Calculated properties

Crystal	Theory	Remark	Mo–N distance in the transition state, breaking bond [angstrom]	N-H bond length in the transition state (forming bond) [angstrom]	Imaginary frequency of the transition state (magnitude, rigid slab) [cm⁻¹]	net Bader charge of the adsorbate at the transition state [e]	ZPE difference between transition state and initial state [eV]
reaction Mo(N(CH3)2)N* + H* → MoN* + HN(CH3)2* on Mo/N-terminated β-Mo2N(001)	rev-vdW-DF2	the saddle is only one stage's, and another may be higher; DFT didn't follow the whole path	2.37	1.34	1234	-0.58	0.02